First-principles data

With r2SCAN, we obtain for Ge (Fd-3m) with O on 1.56% of the Ge sites (6.8×10²⁰ cm⁻³) (periodic array of neutral dopants, at the undoped r2SCAN lattice, lowest competing form, site symmetry 3m) (remark: not checked against measurements) an energy relative to the favored configuration with site symmetry mm2 of 0.05 eV, an average O nearest-neighbor distance of 2.304 Å, a d_min(O–NN) of 2.043 Å, a max. O NN distance of 3.087 Å and an off-centre displacement of oxygen of 0.83 Å.